r²SCAN+rVV10 predicts that NbGe$_{2}$(0001) grown on ZnTe(110) has a minimum interfacial distance of 2.47 Å and an interfacial dipole of -0.0796 eV. r²SCAN+rVV10 predicts that Al(111) grown on GaSb(110) has a minimum interfacial distance of 2.57 Å and an interfacial dipole of -0.228 eV. r²SCAN+rVV10 predicts that Rh(100) grown on Sc$_{2}$O$_{3}$(100), fit 2 has a minimum interfacial distance of 2.01 Å and an interfacial dipole of 0.483 eV. r²SCAN+rVV10 gives IrGe(001) grown on Gd$_{3}$BiO$_{3}$(001) a minimum interfacial distance of 2.76 Å and an interfacial dipole of 2.28 eV. r²SCAN+rVV10 gives cubic C(111) grown on P(010), fit 2 a minimum interfacial distance of 1.87 Å. r²SCAN+rVV10 predicts that FePd(100) grown on Th$_{3}$N$_{4}$(0001) has a minimum interfacial distance of 1.99 Å and an interfacial dipole of 1.16 eV. r²SCAN+rVV10 gives Pt(110) grown on TiP$_{2}$S$_{6}$(100) a minimum interfacial distance of 2.18 Å and an interfacial dipole of 0.225 eV. r²SCAN+rVV10 gives Al(111) grown on Na$_{2}$Te(111) a minimum interfacial distance of 2.94 Å and an interfacial dipole of 1.18 eV. r²SCAN+rVV10 gives Cr(100) grown on AgLaOS(001) a minimum interfacial distance of 2.71 Å and an interfacial dipole of 0.444 eV. r²SCAN+rVV10 predicts that Fe$_{2}$B(101) grown on rhombohedral GeTe(11$\bar{2}$0) has a minimum interfacial distance of 2.18 Å and an interfacial dipole of -0.494 eV. r²SCAN+rVV10 gives BaAgP(0001) grown on ZnSe(111)A a minimum interfacial distance of 2.25 Å. r²SCAN+rVV10 predicts that ZrRu(110) grown on HfSiO$_{4}$(101) has a minimum interfacial distance of 2.23 Å and an interfacial dipole of 2.06 eV. r²SCAN+rVV10 predicts that Sc$_{2}$C(0001) grown on ZnCl$_{2}$(110), fit 3 has a minimum interfacial distance of 2.53 Å and an interfacial dipole of 0.260 eV. r²SCAN+rVV10 predicts that P63/mmc Ti3Al(0001) on Fd-3m MgAl2O4(111) has a minimum interfacial distance of 2.01 Å and an interfacial dipole of 4.09 eV. r²SCAN+rVV10 gives MoSi$_{2}$(101) grown on Li$_{2}$O(111) a minimum interfacial distance of 1.69 Å and an interfacial dipole of 2.14 eV. r²SCAN+rVV10 predicts that Ag(100) grown on CsHgF$_{3}$(100) has a minimum interfacial distance of 2.39 Å and an interfacial dipole of -0.155 eV.